First-principles data

## CrO$_2$(110) on an AlWO$_4$(20$\bar{1}$) substrate
r²SCAN+rVV10 with HSE06 band edges results
remark: this method failed a lab check: a barrier's change between two metals on one substrate
Φ$_{Bn}$: 1.42 eV
Φ$_{Bp}$: 0.908 eV

## Ag(110) on a Ba$_2$ZnAs$_2$(010) substrate
r²SCAN+rVV10 with HSE06 band edges results
remark: this method failed a lab check: a barrier's change between two metals on one substrate
Φ$_{Bn}$: 0.426 eV
Φ$_{Bp}$: 0.690 eV

## Pd(110) on an InGaO$_3$(11$\bar{2}$0) substrate, lattice match 2
r²SCAN+rVV10 with HSE06 band edges results
remark: this method failed a lab check: a barrier's change between two metals on one substrate
Φ$_{Bn}$: 0.556 eV
Φ$_{Bp}$: 2.74 eV

## I4/mmm HfH2(101) on Pnma CaSnO3(010)
r²SCAN+rVV10 with HSE06 band edges results
remark: this method failed a lab check: a barrier's change between two metals on one substrate
Φ$_{Bn}$: 0.527 eV
Φ$_{Bp}$: 3.68 eV

## Nb/InP(001) interface
r²SCAN with HSE06 band edges results
remark: this method failed a lab check: a barrier's change between two contacts on one III–V crystal; this method failed a lab check: a barrier's change between two nitrides or other such compounds on Si or Ge
Φ$_{Bn}$: 0.343 eV
Φ$_{Bp}$: 0.993 eV

## Fm-3m Rh(100) on Pbca PdS2(001)
r²SCAN+rVV10 with HSE06 band edges results
remark: this method failed a lab check: a barrier's change between two metals on one substrate
Φ$_{Bn}$: 0.345 eV
Φ$_{Bp}$: 0.560 eV

## Sn(100) on a SrTiO$_3$(100) substrate
r²SCAN+rVV10 with HSE06 band edges results
remark: this method failed a lab check: a barrier's change between two metals on one substrate
Φ$_{Bn}$: 0.448 eV
Φ$_{Bp}$: 2.89 eV

## AcH$_2$(111) on a Cs$_2$ZrCl$_6$(111) substrate
r²SCAN+rVV10 with HSE06 band edges results
remark: this method failed a lab check: a barrier's change between two metals on one substrate
Φ$_{Bn}$: 0.385 eV
Φ$_{Bp}$: 4.54 eV

## Pm-3m YbIn(111) on P6322 BaAl2O4(0001)
r²SCAN+rVV10 with HSE06 band edges results
remark: this method failed a lab check: a barrier's change between two metals on one substrate
Φ$_{Bn}$: 0.398 eV
Φ$_{Bp}$: 5.24 eV

## a-Nb$_{0.6}$Zr$_{0.4}$O$_{2.3}$ gate dielectric on 4H-SiC
r²SCAN with hybrid band edges results
remark: a learned potential made the glass; this method failed a lab check: barrier for electrons
conduction-band offset (Nb$_{0.6}$Zr$_{0.4}$O$_{2.3}$ minus 4H-SiC): -0.110 eV

## P63/mmc La(0001) on Fm-3m BaF2(111)
r²SCAN+rVV10 with HSE06 band edges results
remark: this method failed a lab check: a barrier's change between two metals on one substrate
Φ$_{Bn}$: 1.52 eV
Φ$_{Bp}$: 7.31 eV

## a-Si$_{0.6}$Sn$_{0.4}$O$_2$ gate dielectric on GaN
r²SCAN with hybrid band edges results
remark: a learned potential made the glass; this method failed a lab check: barrier for electrons
conduction-band offset (Si$_{0.6}$Sn$_{0.4}$O$_2$ minus GaN): 0.167 eV

## P42/mnm CrO2(100) on P42/mnm TiO2(100)
r²SCAN+rVV10 with HSE06 band edges results
remark: this method failed a lab check: a barrier's change between two metals on one substrate
Φ$_{Bn}$: 2.26 eV
Φ$_{Bp}$: 1.11 eV

## Cu(100) on a CaZrO$_3$(010) substrate
r²SCAN+rVV10 with HSE06 band edges results
remark: this method failed a lab check: a barrier's change between two metals on one substrate
Φ$_{Bn}$: 2.15 eV
Φ$_{Bp}$: 3.48 eV

## LaZn(100) on a GeAsSe(001) substrate
r²SCAN+rVV10 with HSE06 band edges results
remark: this method failed a lab check: a barrier's change between two metals on one substrate
Φ$_{Bn}$: 1.19 eV
Φ$_{Bp}$: 1.09 eV

## CaTiO$_3$(001)/NiAl(110) interface
r²SCAN+rVV10 with HSE06 band edges results
Φ$_{Bn}$: 0.0341 eV